Computed values

formula	symmetry	case	theory	remark	enthalpy of formation [eV per atom]	observed
Mo3 Ni2 W3	P4mm, #99	-	DFT-HSE06	-	0.29	-
As1 Cs1 Li2 O4	I4̄2m, #121	-	MACE-MPA-0+D3(BJ) (machine-learned potential)	-	-1.90	-
Mo3 Se7 Ta1 Te1	P3m1, #156	-	DFT (LDA)	doubtful: it includes the strain energy of another functional's geometry	-0.68	-
Hg3 S2 Se4 Zn3	P3m1, #156	-	DFT-HSE06	-	-0.55	-
Zr2Al3Ni	R-3m	-	BEEF-vdW	-	-0.60	-
Cr1 Ru2	C2/m, #12	-	DFT-PBEsol	-	0.04	-
Sr2SnO4	Fddd	-	DFT-PBEsol	-	-2.38	-
Al1 Ga1 S1 Se1 Te1	P1, #1	P1 ordering, 36% unlike pairs	DFT-r2SCAN	-	-0.77	-
Lu6 S1 Se1 Te1	Cm, #8	-	DFT-PBEsol	-	-0.96	-
BaSrZn2Sn2	P-3m1	-	DFT-HSE06	doubtful: it includes the strain energy of another functional's geometry	-0.59	-
Cd2 Se1 Te1	P3m1, #156	-	DFT-PBEsol	-	-0.46	-
pyrite-type silicon(IV) oxide	Pa3̄, #205	-	SOGGA11	-	-1.89	SiO2 (alpha, P3121): formation enthalpy = -910.94 kJ/mol (298 K)
Al1 As3 B1 Ga1	Cm, #8	-	PET-OMAD-S (machine-learned potential)	-	-0.14	-
Bi2 Pd1 U1	P4/nmm, #129	-	DFT-HSE06	doubtful: it includes the strain energy of another functional's geometry	-0.66	-
Ca1 Fe1 Mg1 O6 Sr1	F4̄3m, #216	-	DFT-HSE06	doubtful: it includes the strain energy of another functional's geometry	-1.66	-
BiSe₂ (bismuth diselenide)	Ibam, #72	-	SevenNet-l3i5 (machine-learned potential)	doubtful	-0.18	-
Al1 In1 Li1 Sc1	Pmmm, #47	-	PET-OMAD-S (machine-learned potential)	doubtful: it relaxed to a cell whose proportions differ from the given one's by over 8%	-0.35	-
Al2 As2 In3 Sb3	Cm, #8	-	PET-OMat-S (machine-learned potential)	-	-0.19	-
Ag2 P4 Sr3 Zn2	P3̄m1, #164	-	vdW-DF-cx	doubtful: it includes the strain energy of another functional's geometry	-0.77	-
SnGe3Se4	Pmmm	-	rSCAN	-	-0.20	-
Co1 Li2 Mg1 N2	R3m, #160	-	DFT-PBEsol	not the ground state	-0.29	-
Mn5 Pd1	Pmmm, #47	-	SevenNet-l3i5 (machine-learned potential)	-	0.10	-
Al1 C2 Nb2 Zr1	P6₃/mmc, #194	-	DFT-HSE06	doubtful: it includes the strain energy of another functional's geometry	-0.80	-
Ag1 Au1 S1 Se2 Si1	P2₁, #4	-	r²SCAN+D3(BJ)	doubtful: it includes the strain energy of another functional's geometry	-0.29	-
Ni8 Rh1 Ta2	C2/m, #12	-	DFT-r2SCAN	-	-0.22	-
Ba1 Pd2 S4	P2₁/m, #11	-	DFT-HSE06	-	-1.02	-
GaSe (gallium monoselenide)	I4/mmm, #139	-	DFT-HSE06	doubtful: it includes the strain energy of another functional's geometry	-0.43	GaSe (phase not stated): formation enthalpy = -35 kcal/mol (298 K, combustion calorimetry)
Ag2 Br2 Hg1 I2	P1, #1	-	PET-OMat-S (machine-learned potential)	-	-0.47	-
Ni3Se4	R-3m	-	DFT (LDA)	doubtful: it includes the strain energy of another functional's geometry	-0.15	-
Ag2 Au4 Ca1	I4/mmm, #139	-	DFT-r2SCAN	-	-0.38	-
Cs3RhO4	I4/mmm	-	MACE-MPA-0 (machine-learned potential)	-	-1.18	-
Co1 Ni2	C2/m, #12	-	DFT-PBEsol	-	-0.01	-